{"formula": "amorphous HfO2 on amorphous In3GaZn2O8", "case": "Zn atom (bonded to 4 O at 1.96 to 2.08 Å; 2.0 Å from the defect's centre; 0.1 Å into the amorphous In3GaZn2O8 from the interface) at an O vacancy (charge +2; 0.4 Å into the amorphous HfO2 from the interface) in a stack", "xc": "HSE06 ΔSCF", "remark": "atoms' shifts narrowly missed their lab check; one small model of the interface; includes a wider rearrangement of the stack; atoms move off their sites", "core-level Zn 2p binding-energy shift (relative to the mean line inside the amorphous In3GaZn2O8 without the defect) [eV]": 0.69}
{"formula": "cleavage of the Si–Si bond in the Si cluster model Si(SiH3)2F-SiH3 by aqueous NH2O⁻", "case": "3 further explicit waters, etchant at 1 mol/L, associative path", "xc": "LC-ωPBE-D3(BJ)/SMD//B3LYP-D4", "remark": "this method missed its lab check; rough, as its top isn't a saddle", "Gibbs energy barrier at 25 °C (largest rise from the reactants or any minimum reached first, even off the path) [kJ/mol]": 85.2, "log10 of the Eyring rate per bond in s⁻¹ (25 °C, 1 mol/L of etchant)": -2.1}
{"formula": "orthorhombic disilicon dinitride oxide", "sg": "No. 36", "case": "Cr dopant on a Si site (Cr_Si), charge -2, spin 2, about C1 symmetry, nucleus: Si with 1 O at 1.58 Å and 3 N at 1.74 to 1.75 Å, 2.98 Å from the atom with the most spin", "xc": "HSE06", "remark": "the isotropic part lacks core polarization", "principal ²⁹Si hyperfine value (smallest in size) [MHz]": -3.36, "principal ²⁹Si hyperfine value (middle in size) [MHz]": -3.92, "principal ²⁹Si hyperfine value (largest in size) [MHz]": -5.23}
{"formula": "aqueous cleavage of the Si-N bond of SiCl(OH)2-NHSiH3 (a cluster model of nitride with leftover Cl) by HF with H3PO4", "case": "3 further explicit waters, etchant at 1 mol/L, its parts already together, associative path", "xc": "r²SCAN-D4/SMD//B3LYP-D4", "remark": "this method missed its lab check; the change with temperature is unreliable; ωB97M-V's Si-N barriers are far below those from measured etch rates", "log10 of the Eyring rate per bond in s⁻¹ (80 °C, 1 mol/L of preassociated etchant)": 4.5, "log10 of the Eyring rate per bond in s⁻¹ (160 °C, 1 mol/L of preassociated etchant)": 4.1}
{"formula": "the aqueous oxidation of the Si-Ge bond of Si(OH)3-GeH3 (a cluster model of SiGe) by H2O2 with F⁻", "case": "3 further explicit waters, etchant at 1 mol/L, its parts already together, an alternative to the lowest path found, multistep oxidation", "xc": "ωB97M-V/SMD//B3LYP-D4", "remark": "this method missed its lab check; ωB97M-V's barriers for Ge and SiGe are far above those from measured etch rates", "Gibbs energy barrier at 25 °C (largest rise from the reactants or any minimum reached first) [kJ/mol]": 66.9}
{"formula": "GaN in the flat-layer P6_3/mmc-type hexagonal structure (planarity imposed), with Be on 8.33% and Si on 8.33% of cation sites", "case": "stress-free, one quasi-random Ga40Be4Si4N48 cell", "xc": "r²SCAN+rVV10", "effective coordination number of N": 3.3, "mean bond length of N [Å]": 1.883}
{"formula": "Ni(TMEDA)Cl2* + Si* → Ni(TMEDA)Cl* + SiCl* on Ni(111)", "case": "tmeda: tetramethylethylenediamine", "xc": "rev-vdW-DF2", "remark": "this method missed its lab check; the path may rise further; only an estimate, as no saddle converged; the top lies below the separated reactants or products", "activation barrier from the separately adsorbed reactants [eV]": -0.17}
{"formula": "reaction Si2Cl6* → 2 SiCl3* on Si-terminated PtSi(011) (axes b < a < c) precovered with 15.8 Si per nm²", "case": "1.58 nm² cell", "xc": "harmonic transition-state theory on RPBE//rev-vdW-DF2", "remark": "the search may have missed a lower arrangement of the layer; DFT didn't follow the whole path; may be too fast, as any rise to the separated fragments isn't counted; the reactant is unbound in this method, so this means little", "log10 of the forward rate constant in s⁻¹ (200 °C)": -1.8, "log10 of the forward rate constant in s⁻¹ (300 °C)": 0.7, "log10 of the forward rate constant in s⁻¹ (400 °C)": 2.5}
{"formula": "Nb_W in a-Ta40W35Si25", "case": "mean over sites", "xc": "PBEsol on r²SCAN geometries", "remark": "not checked against measurements; a learned potential made the glass; only 2 sites gave a value; sites were chosen for an easy hop of the host's atom", "binding energy to a neighbouring W vacancy (positive if they attract) [eV]": 0.00, "barrier to hop into a neighbouring W vacancy [eV]": 1.14, "activation energy of the vacancy hop relative to W's own (barrier difference less binding) [eV]": -0.35}
{"formula": "SiO2(101) surface (α-cristobalite) bearing 4.9 OH/nm² as single silanols", "case": "reaction O-La(iPrCp)2* + O3 → O-La(iPrCp)(iPrCpO3)* (oxidant's insertion; following O-H* + La(iPrCp)3 → O-La(iPrCp)2* + iPrCpH; the grafted La is bonded to two O and two OH of the surface), 1.63 nm² cell", "xc": "RPBE//r²SCAN+rVV10", "remark": "not checked against measurements; other bonds change too; the reference surface relaxed to a lower form", "reaction energy (from the separated reactants to the product) [eV]": -1.74}
{"formula": "T-phase (P4mm) PbTiO3 (001) layer between two grounded Cr (001) contacts", "case": "16 cation planes thick, ending in TiO2 below and PbO above, bcc Cr strained to fit the film, abrupt single-domain model, polarized toward the top interface", "xc": "PBEsol on r²SCAN+rVV10 geometries", "remark": "the same calculation in HSE06 missed its lab check; carriers spilled into the film in r2SCAN+rVV10, so barriers and fields reflect a pinned band edge, not the interface", "electron barrier (interface that the polarization points away from) [eV]": 0.24, "electron barrier (interface that the polarization points toward) [eV]": -0.13, "hole barrier (interface that the polarization points away from) [eV]": 1.44, "hole barrier (interface that the polarization points toward) [eV]": 1.82}
{"formula": "interstitial Sb in amorphous Si3N4", "case": "charge -1, Fermi level at mid-gap, mean over cells' lowest sites", "xc": "r²SCAN+rVV10 on r²SCAN geometries", "remark": "not checked against measurements; a learned potential made the glass; the guest binds to a flaw of the glass in some cells", "solution energy (against bulk Sb) [eV]": 3.08, "solution energy (against a free Sb atom) [eV]": 0.29}
{"formula": "B4 zinc monoxide", "case": "In–vacancy defect pair (In_Zn–V_O), in its lowest form at each charge", "xc": "r2SCAN", "remark": "not checked against measurements", "lowest principal value of the elastic dipole (positive if it expands the crystal) (charge +1, Fermi level at the valence band top) [eV]": 2.0, "middle principal value of the elastic dipole (positive if it expands the crystal) (charge +1, Fermi level at the valence band top) [eV]": 2.8, "highest principal value of the elastic dipole (positive if it expands the crystal) (charge +1, Fermi level at the valence band top) [eV]": 3.0}
{"formula": "product complex of the gas-phase ligand exchange Zr(N(CH3)2)4 + AlH3 → ZrH(N(CH3)2)3 + AlH2(N(CH3)2)", "case": "singlet", "xc": "PBE0-D3(BJ)//ωB97X-D3(BJ)", "remark": "not checked against measurements", "enthalpy at 298 K relative to the separated reactants [kJ/mol]": -172.9}
{"formula": "monoclinic indium gallium zinc oxide", "sg": "No. 10", "case": "F–F defect pair (F_i–F_i), with its cations ordered, net spin 1 μB at charge -1 and 0 μB at charge -2, in a metastable form at charge -2", "xc": "HSE06 + one-dimensional multiphonon theory", "remark": "one charge is never the lowest (negative U); other routes probably dominate; such values missed their lab check badly, and real capture can be far faster", "direct multiphonon capture cross-section at 150 K (hole capture at charge -2) [cm²]": 3.9e-16, "direct multiphonon capture cross-section at 450 K (hole capture at charge -2) [cm²]": 9e-16, "direct multiphonon capture coefficient at 300 K (hole capture at charge -2) [cm³/s]": 4.2e-09, "activation energy of the capture cross-section near 300 K (hole capture at charge -2) [eV]": 0.03}
{"formula": "Si3Ge (space group P-4m2) with 12.5% of the Ge atoms replaced by Tl (1.5×10²¹ cm⁻³)", "case": "ordered alloy, periodic array of neutral dopants, at the undoped r2SCAN lattice, no spin-orbit coupling", "xc": "r2SCAN", "remark": "not checked against measurements", "energy of the conduction valley at 0.33 of the way from Γ to Z relative to the band edge (undoped host) [eV]": 0.189, "change on doping in the energy of the conduction valley at 0.33 of the way from Γ to Z relative to the band edge [eV]": 0.042}